Computed values

## O1-nickel dioxide, under uniaxial strain of +1.6% in the [1-100] direction
r2SCAN+D3(BJ) results
cell volume per atom: 10 Å3/atom

## orthorhombic Au3Pt3Mn2 (space group Pmmm, No. 47)
PBEsol results
lowest zone-center optical phonon frequency (negative if imaginary): 72.43 cm⁻¹

## tetragonal PdOsHf2P2 (space group P-4m2, No. 115)
PET-OMat-S (machine-learned potential) results
elastic stiffness constant C44: 61.77 GPa
Hill-averaged Poisson ratio: 0.354
longitudinal wave velocity of the polycrystalline aggregate: 4.553 km s⁻¹
polycrystalline shear wave velocity: 2.164 km s⁻¹
Debye temperature (elastic): 275.8 K

## tetragonal CuRh5Os2 (space group I4/mmm, No. 139), lattice fixed to that of Fe2Rh5Cu
PBEsol+DMFT results
largest long-lived d-shell local moment in the paramagnetic state: 0.085 μ_B
largest instantaneous d-electron local moment: 1.290 μ_B
mass enhancement m*/m: 1.084

## tetragonal PdFe5Mn2 (space group P4mm, No. 99)
MACE-MPA-0 (machine-learned potential) results
elastic stiffness constant C44: 103.2 GPa
Hill-averaged Poisson ratio: 0.304
longitudinal wave velocity of the polycrystalline aggregate: 4.831 km s⁻¹
polycrystalline shear wave velocity: 2.563 km s⁻¹
Debye temperature (elastic): 368.3 K

## trigonal NiCoFe8 (space group P3m1, No. 156)
PBEsol results
magnetic moment per atom: 0.3 μ_B/atom

## trigonal Ga2Al2N3As (space group P3m1, No. 156)
OFR2 results
cell volume per atom: 13 Å3/atom

## rhombohedral Zr2Se3 (space group R-3, No. 148)
PET-MAD-S 1.6 (machine-learned potential) results
lowest zone-center optical phonon frequency (negative if imaginary): 76.45 cm⁻¹